LaCuIn2, (001) film, about 11 Å thick (on the ordered crystal's own axes)
functional: LDA
density of states within about 0.2 eV of the Fermi energy: 0.694 states/eV per atom

CaRh2Si2 (space group I4/mmm)
functional: SCAN+rVV10
density of states within about 0.2 eV of the Fermi energy: 0.284 states/eV per atom

Mn3Co5Ni2 (space group P4/mmm)
functional: PBEsol+SOC
remark: not the ground state
density of states within about 0.2 eV of the Fermi energy: 1.382 states/eV per atom
max. atomic spin moment ms: 1.659 μB
largest single-atom μ_orb (magnitude): 0.070 μB

La3Au2Ag3 (space group P-62m), (10-10) surface, 19.3 Å film
functional: HSE06
remark: doubtful
density of states within about 0.2 eV of the Fermi energy: 0.583 states/eV per atom

(100) SrLa4Pt4 surface (space group I4/m), 4.8 Å thick layer
functional: r2SCAN
density of states within about 0.2 eV of the Fermi energy: 0.727 states/eV per atom

(010) Ca3Zn2Si4 surface (space group C2/m), 8.2 Å thick layer
functional: PBEsol
density of states within about 0.2 eV of the Fermi energy: 0.392 states/eV per atom

(10-10) Mg6PtGa2 surface (space group P-62m), 20.1 Å thick layer
functional: LDA
density of states within about 0.2 eV of the Fermi energy: 0.412 states/eV per atom

PtNi4Cu4 (space group I4/mmm)
functional: PBEsol+SOC
density of states within about 0.2 eV of the Fermi energy: 1.085 states/eV per atom